Computed values

ScV2O6 (Cm, #8) / GW (G0W0 from r2SCAN) / calculated Eg (direct) 1.17 eV / bandgap calculated with spin–orbit coupling (SOC) 1.14 eV / quasiparticle residue at the top of the valence band 0.59 / spectral weight of the quasiparticle peak at the CBM 0.62
CuMg30SnO32 (P4/mmm) / r²SCAN / formation energy -2.80 eV atom⁻¹
SiO2(01-11) (P3221) grown on InP(110) (F-43m) / r2SCAN+rVV10 / interfacial work of separation 0.59 J m-2 / interfacial dipole energy 0.20 eV
TaVO4 (I41md, #109) / GW (G0W0 from r2SCAN) / calculated E_gap 1.16 eV